| compound | symmetry | theory | result |
|---|---|---|---|
| VBrF | I4_1md | r2SCAN+U | maximum altermagnetic spin splitting 0.15 eV; average altermagnetic (AM) splitting of opposite-spin bands 0.024 eV; stabilization energy of the best altermagnetic state over the best non-altermagnetic state 2.6 meV per magnetic atom |
| CoBr2 | I-42d | r2SCAN+U | maximum altermagnetic spin splitting 0.23 eV; stabilization energy of the best altermagnetic state over the best non-altermagnetic state 5.8 meV per magnetic atom |
| CuCl2 | I-42d | r2SCAN meta-GGA | maximum altermagnetic spin splitting 0.13 eV; stabilization energy of the best altermagnetic state over the best non-altermagnetic state 6.5 meV per magnetic atom |
| NaMnF3 | Pnma | r2SCAN meta-GGA | maximum altermagnetic spin splitting 0.01 eV; average altermagnetic (AM) splitting of opposite-spin bands 0.002 eV; stabilization energy of the best altermagnetic state over the best non-altermagnetic state 5.4 meV per magnetic atom |
| AgNi2F6 | P2_1/c | r2SCAN+rVV10 | maximum altermagnetic spin splitting 0.16 eV; average altermagnetic (AM) splitting of opposite-spin bands 0.022 eV; stabilization energy of the best altermagnetic state over the best non-altermagnetic state 5.3 meV per magnetic atom |
| NaMnO2 | Cmmm | r2SCAN meta-GGA | maximum altermagnetic spin splitting 0.12 eV; average altermagnetic (AM) splitting of opposite-spin bands 0.024 eV; stabilization energy of the best altermagnetic state over the best non-altermagnetic state 16.6 meV per magnetic atom |
| Co2OCl2 | Fddd | r2SCAN meta-GGA | maximum altermagnetic spin splitting 0.31 eV; average altermagnetic (AM) splitting of opposite-spin bands 0.050 eV; stabilization energy of the best altermagnetic state over the best non-altermagnetic state 54.8 meV per magnetic atom |
| FeRuO4 | I4_1md | r2SCAN+U | maximum altermagnetic spin splitting 0.62 eV; average altermagnetic (AM) splitting of opposite-spin bands 0.134 eV; stabilization energy of the best altermagnetic state over the best non-altermagnetic state 41.4 meV per magnetic atom |